formula; case; method; remark; O 1s core-level binding energy (CLBE, from the surface's pre-adsorption vacuum level, aligned to one measured peak) [eV]; oxygen 1s core-electron binding energy shift (ΔCEBE) from the same level in the substrate [eV]; O 1s core-level shift excluding final-state screening, relative to the same line of the substrate [eV]; ΔBE_final(O 1s) vs. substrate peak [eV]
α-cristobalite SiO2(101) with 4.9 single silanols per nm²; "surface O atom (bonded to Si, and to Si of the adsorbate; 0.4 Å below the adsorbate-free surface's top heavy atom) beside the adsorbed product of the step O-H* + Si(OEt)4 → O-Si(OEt)3* + EtOH, coverage 0.61 per nm²"; r²SCAN ΔSCF on r²SCAN+rVV10 geometries; "its lab check passed, but had no case like this; the product may have lower forms"; 538.03; 0.06; 0.09; -0.03